Simulation summary

Ag2Al5 [R-3m], (11-20) surface, 4.3 Å film by PBEsol (remark: doubtful: the cells may differ in a second way, such as a distortion that only some of them made, so their differences needn't come from the stated change) => avg. NN distance r_NN 2.635 Å, film thickness t from the outermost nuclear positions 2.840 Å, shortest interatomic distance 2.600 Å
In3Al2As2Sb3 [Imm2], (100) surface, 4.4 Å film by PBE => avg. NN distance r_NN 2.613 Å, film thickness t from the outermost nuclear positions 3.470 Å, shortest interatomic distance 2.419 Å
tetragonal palladium sulfide (Pd₄S) [P4̄2₁c], (100) surface, 7.7 Å film by PBEsol => avg. NN distance r_NN 2.245 Å, film thickness t from the outermost nuclear positions 6.878 Å, shortest interatomic distance 2.172 Å
monoclinic hafnium zirconium oxide (HfZrO₄) [P2₁/m], (010) surface, 7.2 Å film by PBE => avg. NN distance r_NN 2.022 Å, film thickness t from the outermost nuclear positions 5.706 Å, shortest interatomic distance 1.996 Å
tetragonal cerium copper germanide (CeCu₂Ge₂) [I4/mmm], (100) surface, 4.2 Å film by PBE => avg. NN distance r_NN 2.556 Å, shortest interatomic distance 2.435 Å
ZnPb [Pm-3m], (110) surface, 10.4 Å film by PBE => avg. NN distance r_NN 3.097 Å, film thickness t from the outermost nuclear positions 7.663 Å, shortest interatomic distance 3.063 Å
Sn2CGe [R3m], (11-20) surface, 3.9 Å film by PBEsol => avg. NN distance r_NN 2.214 Å, film thickness t from the outermost nuclear positions 3.257 Å, shortest interatomic distance 2.063 Å
HgZnTe2 [P3m1], (11-20) surface, 9.0 Å film by PBE => avg. NN distance r_NN 2.684 Å, film thickness t from the outermost nuclear positions 7.506 Å, shortest interatomic distance 2.610 Å